Simulation summary

Q: What does r2SCAN give for Bi2Ir3Te9 in Cmcm, orthorhombic?
A: The density is 8.60 g/cm³, the cohesive energy is 3.52 eV/atom and the states at Fermi level is 0.299 per eV per atom.